Calculated properties

Calculations on aqueous [WO2(C3H3O4)2(H2O)] (distorted octahedral, singlet, ligand bound by 3 carboxyl O, protonated at carboxyl O ×2; ligand, in any protonation state: malonate) with ωB97M-V/SMD//B3LYP-D4 with no outer waters yield a minimum Wiberg bond order between W and a carboxyl O of the ligand of 0.25, a highest WBI among the bonds from W to the ligand's carboxyl O atoms of 0.62, a lowest Wiberg bond index (WBI) among the tungsten–oxo bonds of 1.72, a highest W–oxo Wiberg bond order of 1.74 and a W–OH₂ bond order (Wiberg) of 0.22.
With ωB97M-V/SMD//B3LYP-D4 with no outer waters, we obtain for the aqueous [WO$_{2}$(C$_{3}$H$_{3}$O$_{4}$)(OH)(H$_{2}$O)] complex (distorted octahedral, singlet, ligand bound by 2 carboxyl O, protonated at carboxyl O; ligand, in any protonation state: malonate) a minimum Wiberg bond order between W and a carboxyl O of the ligand of 0.22, a highest WBI among the bonds from W to the ligand's carboxyl O atoms of 0.53, a lowest Wiberg bond index (WBI) among the tungsten–oxo bonds of 1.69, a highest W–oxo Wiberg bond order of 1.70, a Wiberg bond order of the W–hydroxide bond of 0.83 and a W–OH₂ bond order (Wiberg) of 0.22.